Computed values

Q: What does PBEsol give for RbMo3Te3 (0001) (P6_3/m) (slab thickness = 4.6 Å)?
A: The electron affinity is 4.34 eV.

Task: estimate the LDA result for an In$_{4}$AlP$_{3}$Sb$_{2}$(11-20) slab (R3m) (6.4 Å film).
Answer: electron affinity 4.83 eV

Task: estimate the PBEsol+D3 result for a CdZn$_{2}$O$_{3}$(11-20) slab (P3m1) (5.1 Å film).
Answer: electron affinity 4.41 eV

Task: estimate the PBEsol result for a BiTaTe$_{4}$(100) slab (Pmn2$_{1}$) (3.9 Å film).
Answer: electron affinity 3.71 eV

Q: What does PBEsol+D3 give for a sheet of BiSbSe2Te (R-3m) (3 layers)?
A: The electron affinity is 4.90 eV.

Task: estimate the PBE+D3(BJ) result for a sheet of InGaSe$_{2}$ (P-3m1) (2 layers).
Answer: electron affinity 4.40 eV

Q: What does HSE06 give for a sheet of PtSSe (remark: doubtful)?
A: The electron affinity is 4.63 eV.

Q: What does PBEsol+D3 give for a sheet of Bi$_{3}$SbTe$_{6}$ (Cm) (2 layers)?
A: The electron affinity is 4.51 eV.

Task: estimate the HSE06@PBE result for a Cd$_{3}$Se$_{2}$Te(10-10) slab (P6$_{3}$mc) (3.8 Å film).
Answer: electron affinity 3.60 eV

Q: What does PBEsol+D3(BJ) give for a sheet of GeAsSe (Pnna) (1 layer)?
A: The electron affinity is 3.52 eV.

Task: estimate the PBEsol result for a HfThSi$_{2}$O$_{8}$(100) slab (I-4m2) (10.3 Å film).
Answer: electron affinity 2.83 eV

Q: What does PBE give for the (11-20) surface of CdZnS2 (R3m) (6.0 Å film)?
A: The electron affinity is 3.97 eV.

Task: estimate the PBE result for a 2H-aluminium phosphide(10-10) slab (13.4 Å film).
Answer: electron affinity 3.95 eV

Q: What does PBE+D3(BJ) give for a sheet of Mo4Se5S3 (Cm) (2 layers) (remark: doubtful)?
A: The electron affinity is 3.88 eV.

Q: What does vdW-DF-cx give for a sheet of MnCrAl$_{2}$O$_{4}$Cl$_{4}$ (Fmm2) (1 layer) (remark: doubtful)?
A: The electron affinity is 5.95 eV.

Q: What does HSE06@PBE give for a tetragonal gamma-lithium aluminum oxide(001) slab (9.4 Å film)?
A: The electron affinity is 2.18 eV.